Relaxed structures from a DFT study of gaseous SbH(tBu)2; name: bis(tert-butyl)hydridoantimony

They can include metastable forms and fragments. An ion may have rearranged or come apart. Learned potentials proposed many of the starting structures.

The neutral form of SbH(tBu)2 (8 C, 19 H and 1 Sb atoms, singlet), relaxed in ωB97X-D3(BJ):
28
pbc="F F F"
Sb 1.002 -0.914 0.597
H 2.213 0.277 0.784
C -1.902 -0.119 1.087
C -0.522 0.231 1.652
C -0.284 1.742 1.6
C -0.426 -0.249 3.107
H -2.077 -1.208 1.073
H -2.695 0.334 1.711
H -2.036 0.259 0.062
H -1.06 2.266 2.189
H 0.696 2.008 2.027
H -0.321 2.136 0.575
H -0.622 -1.33 3.194
H 0.572 -0.053 3.535
H -1.165 0.281 3.735
C 2.047 -0.834 -2.168
C 0.702 -0.492 -1.516
C -0.378 -1.446 -2.041
C 0.333 0.958 -1.828
H 2.848 -0.159 -1.825
H 1.975 -0.736 -3.267
H 2.359 -1.869 -1.949
H -1.361 -1.249 -1.587
H -0.488 -1.332 -3.135
H -0.12 -2.499 -1.841
H 1.077 1.663 -1.428
H 0.285 1.106 -2.924
H -0.652 1.231 -1.42

The cation of SbH(tBu)2 (8 C, 19 H and 1 Sb atoms, charge +1, doublet), relaxed in ωB97X-D3(BJ):
28
pbc="F F F"
Sb 0.72 -0.939 -0.332
H -0.015 -2.457 -0.411
C -0.308 -0.604 -3.105
C -0.304 0.241 -1.831
C 0.445 1.559 -2.017
C -1.719 0.449 -1.281
H -0.821 -1.568 -2.967
H -0.851 -0.052 -3.891
H 0.71 -0.794 -3.48
H 0.491 2.151 -1.09
H 1.47 1.402 -2.387
H -0.089 2.165 -2.768
H -2.308 0.986 -2.046
H -2.241 -0.5 -1.08
H -1.73 1.067 -0.371
C 0.738 1.156 1.836
C 0.551 -0.358 1.748
C 1.64 -1.118 2.506
C -0.851 -0.799 2.182
H -0.044 1.708 1.293
H 1.724 1.476 1.465
H 0.673 1.456 2.896
H 1.541 -2.209 2.396
H 1.547 -0.887 3.581
H 2.651 -0.82 2.189
H -0.975 -0.54 3.248
H -0.994 -1.887 2.092
H -1.65 -0.287 1.626

The anion of SbH(tBu)2 (8 C, 19 H and 1 Sb atoms, charge -1, doublet), relaxed in ωB97X-D3(BJ):
28
pbc="F F F"
Sb -0.313 0.645 0.66
H -1.575 -0.136 -0.267
C -1.478 -1.856 2.133
C -0.111 -1.478 1.58
C 0.327 -2.474 0.515
C 0.92 -1.388 2.696
H -1.476 -2.877 2.581
H -2.245 -1.844 1.338
H -1.806 -1.151 2.918
H 0.414 -3.506 0.925
H -0.394 -2.504 -0.32
H 1.308 -2.197 0.09
H 1.901 -1.068 2.304
H 0.619 -0.651 3.462
H 1.063 -2.365 3.209
C 0.565 0.629 -2.403
C 0.127 1.666 -1.379
C -1.161 2.346 -1.824
C 1.227 2.691 -1.142
H 0.764 1.089 -3.398
H -0.212 -0.144 -2.541
H 1.486 0.113 -2.08
H -1.044 2.849 -2.812
H -1.982 1.613 -1.921
H -1.485 3.111 -1.098
H 2.148 2.206 -0.772
H 1.486 3.246 -2.07
H 0.925 3.435 -0.383

The neutral form of Sb(tBu)2 (8 C, 18 H and 1 Sb atoms, doublet), relaxed in ωB97X-D3(BJ):
27
pbc="F F F"
Sb -0.75 1.093 0.841
C -0.861 -1.954 1.178
C -1.478 -0.885 0.269
C -2.991 -0.82 0.516
C -1.215 -1.213 -1.203
H 0.227 -2.039 1.042
H -1.051 -1.739 2.242
H -1.303 -2.943 0.955
H -3.223 -0.563 1.563
H -3.478 -0.071 -0.129
H -3.456 -1.8 0.304
H -1.623 -0.44 -1.874
H -0.142 -1.318 -1.419
H -1.699 -2.172 -1.468
C 1.165 1.514 -1.518
C 1.254 1.211 -0.018
C 1.907 2.4 0.702
C 2.082 -0.052 0.229
H 2.177 1.671 -1.934
H 0.581 2.428 -1.713
H 0.699 0.692 -2.081
H 2.92 2.581 0.3
H 1.326 3.328 0.568
H 2.003 2.218 1.785
H 2.133 -0.306 1.3
H 1.68 -0.923 -0.309
H 3.119 0.102 -0.125

The cation of Sb(tBu)2 (8 C, 18 H and 1 Sb atoms, charge +1, singlet), relaxed in ωB97X-D3(BJ):
27
pbc="F F F"
Sb -0.765 0.92 0.791
C -0.776 -1.591 1.243
C -1.472 -0.933 0.029
C -2.996 -0.957 0.179
C -1.023 -1.479 -1.318
H 0.213 -1.997 0.995
H -0.605 -0.894 2.131
H -1.407 -2.364 1.71
H -3.333 -0.554 1.149
H -3.486 -0.378 -0.618
H -3.358 -1.997 0.111
H -1.475 -0.909 -2.144
H 0.067 -1.47 -1.446
H -1.361 -2.524 -1.42
C 0.853 1.695 -1.271
C 1.245 1.145 0.117
C 1.86 2.253 0.982
C 2.165 -0.068 0.041
H 1.69 2.269 -1.703
H 0.011 2.424 -1.231
H 0.578 0.896 -1.976
H 2.812 2.583 0.535
H 1.21 3.141 1.057
H 2.075 1.901 2.003
H 2.385 -0.472 1.041
H 1.764 -0.876 -0.584
H 3.127 0.24 -0.403

The anion of Sb(tBu)2 (8 C, 18 H and 1 Sb atoms, charge -1, singlet), relaxed in ωB97X-D3(BJ):
27
pbc="F F F"
Sb -0.873 0.586 -1.266
C -0.424 0.917 1.85
C -0.139 1.658 0.542
C 1.355 1.992 0.46
C -0.927 2.973 0.542
H -0.15 1.542 2.729
H 0.155 -0.018 1.925
H -1.491 0.655 1.934
H 1.678 2.596 1.338
H 1.979 1.086 0.432
H 1.578 2.567 -0.453
H -0.787 3.523 -0.406
H -2.008 2.79 0.663
H -0.594 3.638 1.368
C -0.276 -2.165 -2.287
C -0.124 -1.482 -0.923
C -0.971 -2.251 0.098
C 1.348 -1.538 -0.509
H 0.001 -3.239 -2.228
H 0.364 -1.686 -3.046
H -1.318 -2.108 -2.648
H -0.923 -1.794 1.098
H -2.031 -2.263 -0.203
H -0.623 -3.304 0.192
H 1.709 -2.589 -0.468
H 1.983 -0.985 -1.221
H 1.509 -1.1 0.489
